Calculated properties

A H interstitial in β-Ga2O3 (space group C2/m) (charge +1, Cs symmetry) was studied in r2SCAN meta-GGA, where its bond length H-O (at the defect) equals 1.062 Å, its distance H···O (to the nearest acceptor that the defect's H faces) equals 1.415 Å and its net spin moment equals 0 μB.